Formula  Symmetry  System  experimental value  Theory  Remark  Static dielectric constant
magnesium cadmium mercury sulfide MgCd2HgS4  Pm  -  -  r²SCAN+D4  -  9.9
francium silver copper selenide FrAgCu2Se2  C2/m  -2% biaxial strain in the (010) plane  -  DFT-r2SCAN  -  6.5
SiO2  Pbca  -  SiO2 (amorphous, fused silica): static permittivity = 4 (DC)  DFT-r2SCAN  -  9.9
LiICl2  P63/mmc  -  -  DFT-r2SCAN  doubtful  14.1
sodium thallium oxide NaTlO2  R3m  -  -  DFT-PBEsol  doubtful  14.5
K2Be2PAs  P-6m2  -  -  N12  doubtful  9.8
Li2ThSnSe4  P2/m  -2% biaxial strain in the (001) plane  -  DFT-PBEsol  doubtful  31.3
sodium lithium calcium phosphide Na2Li2CaP2  R-3m  -0.8% uniaxial strain along [1-100]  -  DFT-r2SCAN  -  13.9
AcSBr  P4/nmm  +1.2% uniaxial strain along [001]  -  DFT-PBEsol  -  12.5
InAl4N5  I-4  -  -  DFT-PBEsol  -  9.4
2H-YCuO2  P63/mmc  +1.6% uniaxial strain along [0001]  -  r²SCAN+D3(BJ)-ATM  -  10.2
Be2SeTe  I-42d  -  -  DFT (LDA)  -  8.2